Ni4PtZn5 intermetallic (space group P4/mmm) by r2SCAN -> ρλ product along the least favorable axis 13.3 ×10⁻¹⁶ Ω m²
ScZrNi2Sn2 intermetallic (space group R3m) by r2SCAN -> ρλ product along the least favorable axis 33.5 ×10⁻¹⁶ Ω m²
manganese hafnium nitride (MnHf3N4) (space group I4/mmm) by r2SCAN -> ρλ product along the least favorable axis 17.0 ×10⁻¹⁶ Ω m²
TaAuZn (space group P4/nmm) by r2SCAN -> ρλ product along the least favorable axis 20.2 ×10⁻¹⁶ Ω m²
AgAu3Ga intermetallic (space group P2_1/m) by r2SCAN -> ρλ product along the least favorable axis 13.1 ×10⁻¹⁶ Ω m²
CoRuZnGa intermetallic (space group I-4m2) by r2SCAN -> ρλ product along the least favorable axis 14.3 ×10⁻¹⁶ Ω m²
ZrPtIn (space group P-62c) by r2SCAN -> ρλ product along the least favorable axis 82.9 ×10⁻¹⁶ Ω m²
NiPdZn2 intermetallic (space group P4/mmm) by r2SCAN -> ρλ product along the least favorable axis 12.3 ×10⁻¹⁶ Ω m²